Calculated properties

[r²SCAN+rVV10 shifted to the HSE06 gap] Cs2ScInBr6 (R-3): ordinary refractive index at 589 nm = 2.03, refractive index along the c axis at 589 nm = 2.00